Simulation summary

## gaseous InF(C2H5)2
rev-vdW-DF2//r²SCAN+rVV10 results
remark: only r2SCAN+rVV10 has a lab check's verdict
dimerisation energy per dimer, negative if bound: -1.78 eV

## gaseous GaF2(NMe2)
ωB97M-V//r²SCAN+rVV10 results
remark: only r2SCAN+rVV10 has a lab check's verdict
dimerisation energy per dimer, negative if bound: -2.64 eV

## gaseous AlCl3
r²SCAN+rVV10 results
dimerisation energy per dimer, negative if bound: -1.44 eV